First-principles data

[HSE06 on r2SCAN geometries] amorphous In-Ga-Zn-O (In:Ga:Zn = 1:1:4), O atom (bonded to 1 Ga and 2 Zn; 3.68 Å from the defect) at an O vacancy holding one H (charge -1; as H on metal; the missing O was bonded to 4 Zn; nearest metals Zn at 1.1 Å, Zn at 1.6 Å, Zn at 2.2 Å, Zn at 3.2 Å and Zn at 3.3 Å) (remark: such values missed their lab check; a learned potential made the glass; metals trap two of the electrons, and in HSE06 such forms are almost never as stable as charge +1; includes a lasting rearrangement of the glass): NQCC C_Q for ¹⁷O = 5.24 MHz
[LAK on r2SCAN geometries] amorphous ternary oxide containing indium and zinc in a mole ratio of 1 to 3, O atom (bonded to 1 In and 3 Zn; 3.38 Å from the defect) at an O vacancy (charge 0; the missing O was bonded to 3 In and 1 Zn; nearest metals In at 2.0 Å, In at 2.0 Å, In at 2.7 Å, Zn at 2.7 Å and Zn at 2.9 Å) (remark: such values missed their lab check; a learned potential made the glass; it may ionize in a larger cell; the sign means little, as η is near 1): NQCC C_Q for ¹⁷O = -2.72 MHz
[DFT (r2SCAN)] amorphous InGaZnO4 of low density (5.24 g/cm³), O atom (bonded to 1 In, 1 Ga and 2 Zn; 2.77 Å from the defect) at an O vacancy holding two H (charge 0; as two H on metals; the missing O was bonded to 2 In and 1 Ga; nearest metals Ga at 1.8 Å, In at 2.3 Å, In at 2.4 Å, Ga at 3.2 Å and Ga at 3.4 Å) (remark: such values missed their lab check; a learned potential made the glass): NQCC C_Q for ¹⁷O = 4.74 MHz, EFG tensor asymmetry = 0.40
[DFT (r2SCAN)] amorphous In-Ga-Zn oxide (In:Ga:Zn = 1:1:2), O atom (bonded to 2 In, 1 Ga and 1 Zn; 2.84 Å from the defect) at an O vacancy (charge +2; the missing O was bonded to 1 In, 1 Ga and 2 Zn; nearest metals Zn at 2.4 Å, In at 2.5 Å, Zn at 2.7 Å, Zn at 2.9 Å and Ga at 3.0 Å) (remark: such values missed their lab check; a learned potential made the glass; includes a lasting rearrangement of the glass; the sign means little, as η is near 1): NQCC C_Q for ¹⁷O = -2.54 MHz, EFG tensor asymmetry = 0.92
[LAK on r2SCAN geometries] amorphous In-Zn oxide (In:Zn = 1:2), O atom (bonded to 3 In and 1 Zn; 3.02 Å from the defect) at interstitial H (charge -1; as H on metal; nearest metals Zn at 1.5 Å, In at 2.2 Å, Zn at 2.5 Å, In at 2.6 Å and Zn at 2.8 Å) (remark: such values missed their lab check; a learned potential made the glass; usually not the lowest form at this charge; includes a lasting rearrangement of the glass): NQCC C_Q for ¹⁷O = -2.22 MHz
[HSE06 on r2SCAN geometries] amorphous In-Ga-Zn-O (In:Ga:Zn = 4:2:3), O atom (bonded to 2 In and 2 Zn; 3.94 Å from the defect) at an O vacancy holding two H (charge 0; as two H on metals; the missing O was bonded to 3 In and 1 Zn; nearest metals Zn at 2.1 Å, In at 2.2 Å, In at 2.3 Å, In at 2.5 Å and Zn at 3.1 Å) (remark: such values missed their lab check; a learned potential made the glass): NQCC C_Q for ¹⁷O = -2.17 MHz
[DFT (r2SCAN)] amorphous ternary oxide containing indium and gallium in a mole ratio of 2 to 1, O atom (bonded to 2 In and 2 Ga; 3.19 Å from the defect) at interstitial H (charge -1; as a hydroxyl; nearest metals In at 2.4 Å, In at 2.6 Å, In at 2.7 Å, In at 2.8 Å and Ga at 3.1 Å) (remark: such values missed their lab check; a learned potential made the glass; metals trap two of the electrons, and in HSE06 such forms are almost never as stable as charge +1): NQCC C_Q for ¹⁷O = 2.22 MHz, EFG tensor asymmetry = 0.86
[r2SCAN with semicore states] amorphous In-Ga-Zn-O (In:Ga:Zn = 1:2:1), O atom (bonded to 1 In and 2 Ga at 1.91 to 2.05 Å), no defects, quench #1 (remark: such values missed their lab check; a learned potential made the glass): NQCC C_Q for ¹⁷O = 5.79 MHz
[DFT (r2SCAN)] amorphous In-Ga-Zn-O (In:Ga:Zn = 3:1:2), O atom (bonded to 2 In and 1 Ga; 3.08 Å from the defect) at an O vacancy (charge +2; the missing O was bonded to 4 In; nearest metals In at 2.0 Å, In at 2.3 Å, In at 2.4 Å, In at 2.4 Å and Ga at 3.3 Å) (remark: such values missed their lab check; a learned potential made the glass; includes a lasting rearrangement of the glass): NQCC C_Q for ¹⁷O = 4.60 MHz, EFG tensor asymmetry = 0.41
[HSE06 on r2SCAN geometries] amorphous ternary oxide containing indium and gallium in a mole ratio of 1 to 1, O atom (bonded to 2 In and 1 Ga at 1.85 to 2.25 Å), no defects, quench #1 (remark: such values missed their lab check; a learned potential made the glass): NQCC C_Q for ¹⁷O = -5.39 MHz
[HSE06 on r2SCAN geometries] amorphous In-Ga-Zn oxide (In:Ga:Zn = 5:1:3), O atom (neighbours Ga at 1.81 Å (which has 4 O), Zn at 1.92 Å (4 O), In at 2.11 Å (5 O); 2.8 Å from the defect) at an O vacancy (charge 0; the missing O was bonded to 2 In, 1 Ga and 1 Zn; nearest metals Ga at 1.8 Å, In at 2.1 Å, In at 2.1 Å, Zn at 2.5 Å and Ga at 3.5 Å) (remark: such values missed their lab check; a learned potential made the glass): NQCC C_Q for ¹⁷O = 4.60 MHz, EFG tensor asymmetry = 0.24
[r2SCAN with semicore states] amorphous In-Ga-Zn-O (In:Ga:Zn = 2:3:1), O atom (bonded to 3 Ga at 1.90 to 1.91 Å), no defects, quench #1 (remark: such values missed their lab check; a learned potential made the glass): NQCC C_Q for ¹⁷O = 6.25 MHz
[DFT (r2SCAN)] amorphous In-Ga-Zn-O (In:Ga:Zn = 1:3:6), O atom (bonded to 2 In and 1 Zn; to 1 In, 1 Ga and 1 Zn without the defect; 2.67 Å from the defect) at an O vacancy holding two H (charge 0; as two H on metals; the missing O was bonded to 1 Ga and 3 Zn; nearest metals Zn at 2.0 Å, Zn at 2.1 Å, Ga at 2.6 Å, Zn at 2.8 Å and Zn at 3.3 Å) (remark: such values missed their lab check; a learned potential made the glass): NQCC C_Q for ¹⁷O = 4.14 MHz, EFG tensor asymmetry = 0.21
[LAK on r2SCAN geometries] amorphous In-Ga-Zn-O (In:Ga:Zn = 5:1:6), O atom (bonded to 2 In and 1 Ga; 3.06 Å from the defect) at interstitial H (charge +1; as a hydroxyl; nearest metals Zn at 2.2 Å, Zn at 2.5 Å, In at 2.6 Å, In at 2.7 Å and Ga at 2.9 Å) (remark: such values missed their lab check; a learned potential made the glass): NQCC C_Q for ¹⁷O = 4.84 MHz
[HSE06 on r2SCAN geometries] amorphous Ga2O3, O atom (bonded to 3 Ga at 1.84 to 1.99 Å), defect-free, quenched sample 3 (remark: such values missed their lab check; a learned potential made the glass): NQCC C_Q for ¹⁷O = 4.86 MHz
[HSE06 on r2SCAN geometries] amorphous ternary oxide containing indium and zinc in a mole ratio of 2 to 1, O atom (bonded to 3 In and 1 Zn; 2.89 Å from the defect) at an O vacancy holding one H (charge -1; as H on metal; the missing O was bonded to 3 In; nearest metals In at 1.5 Å, In at 2.1 Å, In at 2.4 Å, Zn at 2.4 Å and In at 3.6 Å) (remark: such values missed their lab check; a learned potential made the glass; it may ionize in a larger cell; metals trap two of the electrons, and in HSE06 such forms are almost never as stable as charge +1; includes a lasting rearrangement of the glass): NQCC C_Q for ¹⁷O = 2.97 MHz
[HSE06 on r2SCAN geometries] amorphous In-Ga-Zn-O (In:Ga:Zn = 1:3:2), O atom (bonded to 2 Ga and 1 Zn at 1.85 to 2.03 Å), no defects, quench #7 (remark: such values missed their lab check; a learned potential made the glass; the sign means little, as η is near 1): NQCC C_Q for ¹⁷O = 5.21 MHz
[HSE06 on r2SCAN geometries] In2O3 in the amorphous state, O atom (bonded to 4 In at 2.09 to 2.23 Å), no defects, quench #4 (remark: such values missed their lab check; a learned potential made the glass; the sign means little, as η is near 1): NQCC C_Q for ¹⁷O = 0.99 MHz
[LAK on r2SCAN geometries] amorphous In-Zn oxide (In:Zn = 1:1), O atom (bonded to 3 In and 1 Zn; 2.86 Å from the defect) at an O vacancy (charge +2; the missing O was bonded to 2 In and 1 Zn; nearest metals In at 2.1 Å, Zn at 2.2 Å, In at 2.3 Å, Zn at 2.9 Å and In at 2.9 Å) (remark: such values missed their lab check; a learned potential made the glass): NQCC C_Q for ¹⁷O = 2.45 MHz
[r2SCAN with semicore states] amorphous In-Ga-Zn-O (In:Ga:Zn = 4:1:1), O atom (bonded to 3 In at 2.04 to 2.10 Å), no defects, quench #3 (remark: such values missed their lab check; a learned potential made the glass): NQCC C_Q for ¹⁷O = 4.90 MHz
[LAK on r2SCAN geometries] amorphous ternary oxide containing gallium and zinc in a mole ratio of 1 to 2, O atom (bonded to 2 Ga and 2 Zn; to 2 Ga and 1 Zn without the defect; 2.70 Å from the defect) at interstitial H (charge -1; as H on metal; nearest metals Zn at 1.6 Å, Zn at 1.8 Å, Ga at 2.8 Å, Ga at 2.9 Å and Ga at 3.1 Å) (remark: such values missed their lab check; a learned potential made the glass; usually not the lowest form at this charge): NQCC C_Q for ¹⁷O = 3.86 MHz
[r2SCAN with semicore states] amorphous In-Ga-Zn-O (In:Ga:Zn = 3:1:1), O atom (bonded to 3 In and 1 Zn at 1.95 to 2.45 Å), no defects, quench #2 (remark: such values missed their lab check; a learned potential made the glass): NQCC C_Q for ¹⁷O = 1.68 MHz
[HSE06 on r2SCAN geometries] amorphous In-Ga-Zn oxide (In:Ga:Zn = 2:1:2), O atom (bonded to 3 In at 2.09 to 2.23 Å), defect-free, quenched sample 1 (remark: such values missed their lab check; a learned potential made the glass): NQCC C_Q for ¹⁷O = 5.45 MHz
[HSE06 on r2SCAN geometries] amorphous ternary oxide containing indium and gallium in a mole ratio of 1 to 2, O atom (bonded to 1 In and 2 Ga; 2.54 Å from the defect) at an O vacancy holding one H (charge -1; as H on metal; the missing O was bonded to 1 In and 3 Ga; nearest metals In at 2.0 Å, Ga at 2.1 Å, Ga at 2.2 Å, Ga at 2.4 Å and Ga at 3.2 Å) (remark: such values missed their lab check; a learned potential made the glass; metals trap two of the electrons, and in HSE06 such forms are almost never as stable as charge +1): NQCC C_Q for ¹⁷O = 5.56 MHz